DFT results

## initially clean Rh(111) after adsorption of 16.1 H atoms per nm², surface area of 0.75 nm² per cell
r²SCAN+rVV10 results
remark: from a provisional projection; r2SCAN+rVV10's magnetism here may be an artefact
mean ICOHP of the intact Rh–Rh back bonds before modification, for surface Rh bonded to 3 H of the added atoms: -1.27 eV
mean ICOHP of the intact Rh–Rh back bonds after modification, for surface Rh bonded to 3 added H: -1.08 eV